Within HSE06, platinum on a lattice site neighboring germanium on a lattice site in diamond cubic Si (Fd$\bar{3}$m, cubic) (spin magnetic moments of 0 and 1 μB in charge states 0 and -1, respectively) (remark: the spin is unsure; the pair isn't bound at some charges; such values missed their lab check) is found to have an E(q = 0, R$_{eq}$ of q = -1) − E(q = 0, R$_{eq}$ of q = 0) of 0.14 eV, a Huang–Rhys S of the final charge state 0 after a vertical transition at the geometry of charge state -1 of 10, a 1D effective phonon energy ħΩ, charge 0, 0/-1 CCD of 14 meV, an E(q = -1, R$_{eq}$ of q = 0) − E(q = -1, R$_{eq}$ of q = -1) of 0.14 eV, a Huang–Rhys S of the final charge state -1 after a vertical transition at the geometry of charge state 0 of 13 and a 1D effective phonon energy ħΩ, charge -1, 0/-1 CCD of 11 meV.